Q: What does DFT-PBEsol give for NbN (Pm-3m)?
A: The D(E) averaged from about 0.2 eV below to about 0.2 eV above EF is 0.814 states/eV per atom.

Task: estimate the DFT-HSE06 result for B20 nickel monosilicide (remark: doubtful: the average over energy may be far from the value at the Fermi level itself, and can even change the other way).
Answer: D(E) averaged from about 0.2 eV below to about 0.2 eV above EF 0.249 states/eV per atom